Simulation summary

HfCl2IBr (Pc, #7); HSEsol (remark: doubtful: it includes the strain energy of another functional's geometry); enthalpy of mixing ΔH_mix from the P2/c end members HfCl2Br2 and HfCl2I2: 1.485 meV/atom